DFT results

formula, system, theory, remark, isotropic hyperfine parameter a for In-115 [MHz], A_min(¹¹⁵In) (hyperfine principal value of smallest magnitude) [MHz], ¹¹⁵In HFCC (intermediate-magnitude principal component) [MHz], principal value of A(¹¹⁵In) with the largest magnitude [MHz]
amorphous InGaZnO4 (cooled at 3 K/ps), "In atom (neighbours O at 2.06, 2.10, 2.11 and 2.13 Å; nearest metal Zn at 3.21 Å; 4.26 Å from the defect) at an O vacancy (charge +1; the missing O was bonded to 1 Ga and 2 Zn; nearest metals Ga at 1.5 Å, Zn at 2.0 Å, Zn at 2.0 Å, Ga at 2.9 Å and Ga at 3.0 Å)", HSE06 on r2SCAN geometries, not checked against measurements; a learned potential made the glass; this method's Ga and In couplings were 30 to 70% too small in two measured radicals; the isotropic part lacks core polarization; this form is never the stable one in HSE06, 165, 162, 163, 172